Calculated properties

PBEsol on HSE06 geometries run on SiO₂ on (111)-oriented Si, interstitial H (charge -1; 0.6 Å into the amorphous SiO2 from the interface; nearest its centre are H at 0.0 Å, Si at 1.5 Å and O at 2.3 Å) in a stack (remark: atoms' shifts narrowly missed their lab check; one small model of the interface; a lower structure may be missing) finished: initial-state Si 2p binding-energy shift caused by the defect (one atom 1.5 Å from the defect's centre) = -0.84 eV, initial-state O 1s binding-energy shift caused by the defect (one atom 2.3 Å from the defect's centre) = -0.97 eV, initial-state O 1s binding-energy shift caused by the defect (one atom 2.7 Å from the defect's centre) = -0.40 eV, initial-state Si 2p binding-energy shift caused by the defect (one atom 2.7 Å from the defect's centre) = -0.68 eV, initial-state Si 2p binding-energy shift caused by the defect (one atom 2.9 Å from the defect's centre) = -0.57 eV, initial-state Si 2p binding-energy shift caused by the defect (one atom 3.0 Å from the defect's centre) = -0.46 eV
HSE run on alpha-BaAl₂Ge₂, geometry optimized at the r²SCAN level, axis convention b < a < c (remark: its Fermi surface is small, so slight doping could change this greatly) finished: ballistic conductance per area (across the (001) plane) = 0.00959 ×10¹⁵ S/m², ballistic conductance per area (across the (100) plane) = 0.0157 ×10¹⁵ S/m², ballistic conductance per area (across the (010) plane) = 0.0267 ×10¹⁵ S/m², ballistic conductance per area (across the (110) plane) = 0.0254 ×10¹⁵ S/m², ballistic conductance per area (across the (101) plane) = 0.0138 ×10¹⁵ S/m², ballistic conductance per area (across the (011) plane) = 0.0252 ×10¹⁵ S/m²